Simulation summary

Ta₃B₂Si (P-3m1, trigonal), under uniaxial strain of +1.6% in the [0001] direction
functional: GGA-PBE
density of states within about 0.2 eV of the Fermi energy: 0.410 states/eV per atom

HfZrC₂ (P4/mmm, tetragonal)
functional: r²SCAN
density of states within about 0.2 eV of the Fermi energy: 0.120 states/eV per atom

AuCu₂Sn (Pmmn, orthorhombic), [001]–[010] shear strain: +1.12%
functional: LDA
density of states within about 0.2 eV of the Fermi energy: 0.263 states/eV per atom

MoRh9 (P-6m2)
functional: GGA-PBEsol
density of states within about 0.2 eV of the Fermi energy: 1.415 states/eV per atom

CeRu₂Si₂ (I4/mmm, tetragonal), -0.5% (001) biaxial strain
functional: RPBE
remark: doubtful
density of states within about 0.2 eV of the Fermi energy: 1.131 states/eV per atom

rock-salt ScN
functional: GGA-PBEsol
density of states within about 0.2 eV of the Fermi energy: 0.031 states/eV per atom
arithmetic mean of the Voigt and Reuss shear moduli: 166.4 GPa
Young's modulus (Voigt–Reuss–Hill average): 396.4 GPa
C11: 429.4 GPa
C12: 106.4 GPa
C44: 169.7 GPa

Ta₂WCN₂ (Pm, monoclinic), under uniaxial strain of +2.4% in the [001] direction
functional: optB88-vdW
density of states within about 0.2 eV of the Fermi energy: 0.148 states/eV per atom

TaWSe₄ (P-6m2, hexagonal), +0.5% (0001) biaxial strain
functional: rev-vdW-DF2
density of states within about 0.2 eV of the Fermi energy: 0.437 states/eV per atom
energy difference ΔE with respect to the unstrained lattice: 0.636 meV atom⁻¹
mean in-plane stress σ∥ (positive = tensile): 1.043 GPa